[DFT-r2SCAN] HfZr2Ti3N6 (P1), neutral zirconium vacancy (VZr) (site 2 of 2), 36-atom simulation cell: density of states within about 0.4 eV of the Fermi level = 0.331 states/eV per atom
[DFT-PBEsol] Cs4SnTe2S2 (Cmm2): mean electron mass = 0.53 electron masses
[DFT-PBE] Sb2STe2, neutral Sb vacancy (6-fold site) in a sheet, 35-atom cell (remark: doubtful): work function = 5.62 eV
[DFT-PBEsol] Sb2O3 (Pccn), (001) surface, 10.8 Å film: surface energy = 0.78 J/m²